First-principles data

1. Ca2Ir2Ga3Sn [Cm]: r2SCAN resistivity times mean free path along worst axis 30.8 ×10⁻¹⁶ Ω m²
2. SrAl(PO4)2 [P-3m1]: r2SCAN resistivity times mean free path along worst axis 55.9 ×10⁻¹⁶ Ω m², spin polarisation of current -97 %